Calculated properties

Q: What does r2SCAN+rVV10 give for a single H₂ molecule interacting with a perfect freestanding hexagonal SiO₂ bilayer (in its well within the opening)?
A: The average in-plane displacement of the opening's nearest atoms away from the guest is 0.00 Å, the maximum displacement d_max of any atom in the sheet is 0.03 Å and the net spin magnetic moment μ_s is 0.00 μB.